Simulation summary

SiC (space group P-6m2), biaxially strained by -1% in the (0001) plane by LDA → lowest zone-center optical phonon frequency (negative if imaginary) 70.79 cm^-1
NiAs-type NiTe (space group P6₃/mmc) by r2SCAN → elastic stiffness c13 71.41 GPa, elastic stiffness c33 152.5 GPa, elastic stiffness c44 27.02 GPa, directionally averaged bare plasma frequency 5.784 eV, Drude ħω_p (ab-plane component) 5.312 eV, bare c-axis plasma frequency ω_p,c 6.627 eV